Q: What does r2SCAN meta-GGA give for Cl substituting for Ti at the coincidence interface of C54 TiSi2(001) with N-terminated wurtzite AlN(000-1) (most stable site, one solute atom per 0.79 nm², matched at 4:9 surface cells, rotated by 0.1°, AlN strained by 2.5% and 1.9%, with a the shortest axis and c the longest) (remark: an idealized interface, with no sites tried inside the AlN)?
A: The solute-to-nearest-Ti distance for the Cl solute is 2.45 angstrom, the solute-to-nearest-Si distance for the Cl solute is 2.53 angstrom, the solute-to-nearest-Al distance for the Cl solute is 2.65 angstrom, the solute-to-nearest-N distance for the Cl solute is 2.78 angstrom, the Cl solute charge from Bader analysis is -0.80 e and the site volume of the Cl solute from Voronoi tessellation is 17.1 Å3.